First-principles data

RbLiFe2O4 (P6322) by r²SCAN+U -> calculated energy band gap 3.67 eV
Fe4 Ge3 Nb4 Si4 (No. 139) by r2SCAN -> shear modulus 108 GPa, E-modulus 270 GPa
As4 Ba3 Hg2 Mn4 (No. 164) by r2SCAN -> shear modulus 25 GPa, E-modulus 64 GPa
S2 Sc1 (No. 71) by r²SCAN+rVV10 -> formation energy per atom -1.75 eV atom⁻¹
Al1 La2 O4 (No. 14) by r2SCAN -> crystallographic density D<sub>x</sub> 5.96 g/cc, E<sub>hull</sub> (compound itself excluded from the hull) 200 meV/atom, atomization energy per atom 6.56 eV atom⁻¹
Ba2 Ni1 O6 Se1 (No. 166) by r²SCAN+U -> crystallographic density D<sub>x</sub> 6.35 g/cc, E<sub>hull</sub> (compound itself excluded from the hull) 63 meV/atom
NbSi (Cmcm) by r2SCAN -> energy release (−ΔE) on reactive uptake of N<sub>2</sub> 4.03 eV per molecule, relative mass taken up as N<sub>2</sub> in the first step 6.2 %
YCo3Ag3 (I4/mmm) by r2SCAN (remark: the magnetic order is undecided) -> maximum magnetic moment on an individual atom 1.93 μ_B, magnetization 0.47 T, magnitude of the spin polarization at the Fermi level 57 %, FM stabilisation energy against the most favourable competing order 2 meV per magnetic atom
Li1 Mn2 N3 (No. 36) by r2SCAN -> atomic volume 10.8 Å³/atom
F2 O1 Ti1 (No. 14) by r²SCAN+rVV10 -> formation energy per atom -3.46 eV atom⁻¹
Co3Ni4Pt (P4/mmm), (100) surface by r2SCAN -> work function 4.76 eV
Mg2WSe4 (Cm) by r²SCAN+rVV10 -> crystallographic density D<sub>x</sub> 5.96 g/cc, E<sub>hull</sub> (compound itself excluded from the hull) 69 meV/atom, atomization energy per atom 4.30 eV atom⁻¹
K2Sb2Te3 (R-3m) by rev-vdW-DF2 -> crystallographic density D<sub>x</sub> 4.06 g/cc, E<sub>hull</sub> (compound itself excluded from the hull) 280 meV/atom, density of states at the Fermi level 0.75 per eV per atom
Sb3 Te5 (No. 164) by PET-MAD, harmonic, on a structure that the potential relaxed and DFT didn't -> MLIP-predicted lowest ω<sub>opt</sub>(Γ) (< 0 if imaginary) 5 cm⁻¹, highest Γ-point phonon frequency without LO-TO splitting (machine-learning potential) 194 cm⁻¹, minimum phonon frequency over cell-doubling q-points with a machine-learned interatomic potential (negative values denote imaginary frequencies) 2 cm⁻¹, largest imaginary phonon frequency from a machine-learning potential (given as negative, 0 if none) 0 cm⁻¹, highest phonon frequency from a machine-learned interatomic potential 194 cm⁻¹, ⟨ω<sub>ph</sub>⟩ (ML potential) 88 cm⁻¹
C1 Nb2 S4 Sr3 (No. 65) by r2SCAN -> atomic volume 25.0 Å³/atom
S4 Si3 (No. 82) by r²SCAN+rVV10 -> net spin moment 0.00 Bohr magnetons per atom
FeSi-type CoSi, (201) facet, spin-unpolarized by r2SCAN -> surface energy per unit area 2.27 J/m²
NbMnSi (F-43m) by r2SCAN -> formation energy per atom -0.06 eV atom⁻¹
AlVO4-type AlPO<sub>4</sub>, (01-1) facet by r2SCAN -> surface energy per unit area 0.60 J/m²
ordered Ba<sub>0.5</sub>Ca<sub>0.5</sub>S (No. 12) by r2SCAN -> calculated energy band gap 2.56 eV
Cr2N (P-31m), double counting: fixed, bands: pbesol, kelvin: 600 by PBEsol+DMFT at 600 K with a fixed double counting, paramagnetic -> calculated paramagnetic-phase band gap from dynamical mean-field theory 0.0 eV, DMFT mass enhancement 2.03, Sommerfeld coefficient γ per formula unit from DMFT 20.9 mJ/(mol K²), largest long-lived local moment along one axis in paramagnetic DMFT 0.89 μ_B, largest DMFT instantaneous local moment m<sub>inst</sub> along the spin quantisation axis 2.24 μ_B [observed: Cr2N (P-31m): band gap 0 eV (metallic, no gap)]
Co4 Li1 Si8 (No. 221) by r2SCAN -> atomic volume 11.9 Å³/atom
Fe2RuGe7 (I4/mmm), (110) surface by r2SCAN -> work function 4.42 eV
Fe4 Se5 V1 (No. 85) by r²SCAN+rVV10 -> calculated E<sub>g</sub>^dir 0.36 eV
Co5SiB2 (I4/mcm), double counting: fixed, bands: r2scan, kelvin: 600 by r²SCAN+DMFT at 600 K with a fixed double counting -> percentage of magnetic-ion-derived states at the poorer edge of the DMFT gap E<sub>g</sub>, reported as 0 if E<sub>g</sub> is zero or set by a wide band 0.00 %
Ga1 Ge3 Sb1 (No. 74) by r²SCAN+rVV10 -> bulk modulus 62 GPa
Ba1 O5 Zn4 (No. 1) by r2SCAN -> crystallographic density D<sub>x</sub> 5.70 g/cc, E<sub>hull</sub> (compound itself excluded from the hull) 49 meV/atom, atomization energy per atom 4.05 eV atom⁻¹
Al3 Fe5 Hf1 Mo1 (No. 12) by r2SCAN -> maximum magnetic moment on an individual atom 2.28 μ_B, magnetization 0.00 T, magnitude of the spin polarization at the Fermi level 0.00 %
Ba1 Mn3 S4 (No. 152) by r²SCAN, by a search for non-collinear orders -> M<sub>tot</sub> (noncollinear) 0.83 μB per formula unit
F15 H2 N1 O1 Rb4 Ti2 (No. 1), start: r²SCAN by derived from DFT (r²SCAN) -> energy gap E<sub>g</sub> of the r²SCAN calculation used as input to G₀W₀ 2.96 eV
Al1 Ge4 (No. 63) by r2SCAN -> atomic volume 22.0 Å³/atom
In1 Na1 S2 (No. 166), (10-14) facet by r2SCAN -> surface energy per unit area 0.34 J/m²